Simulation summary

* HfSe2 (R-3m), ultrathin sheet, 2-layer: LDA ionization energy 5.55 eV
* AlB2-type HfB2, aluminum substitutional on hafnium, Al doping level: 12.5%: PBEsol+SOC density of states within about 0.4 eV of the Fermi level 0.090 states/eV per atom
* MnZnGa4O8 (F-43m): r2SCAN volume 10.6 Å³/atom
* KIn2ClBr2 (I4/mmm), calcium substitutional on potassium, sublattice concentration 1/5: HSE06 computed widest gap near the Fermi level 2.362 eV, computed gap between filled and empty levels 0.000 eV
* Pd2Ni6N (Fm-3m), (111) surface, 16.9 Å film: r2SCAN computed band gap 0.00 eV
* CsMoO3(110) slab (P21/m), slab thickness = 8.0 Å: HSE06 ionization energy 4.48 eV
* TaMnGe (P-62m): HSE03 density of states within about 0.4 eV of the Fermi level 0.394 states/eV per atom, spin polarisation near the Fermi level 25.06 %, largest spin moment on one atom 3.512 μB
* In5AlSb6 (P-4m2), arsenic substitutional on antimony (site 2 of 3), sublattice concentration 1/24: HSE06 computed widest gap near the Fermi level 0.528 eV, computed gap between filled and empty levels 0.528 eV
* MoGe2O6(001) slab (C2/c), slab thickness = 5.3 Å: SevenNet-l3i5 (machine-learned potential) surface energy 0.77 J/m2
* Mg3Sc4Al (P4/mmm): PBEsol lowest optical phonon at the zone centre (negative if imaginary) 96.84 cm⁻¹
* Fe2PtNi6 (C2/m): MACE-MPA-0 (machine-learned potential) volume 11.8 Å³/atom
* Mg2Cd8S6TeSe3 (Pm): PBEsol mean electron effective mass 0.11 m_e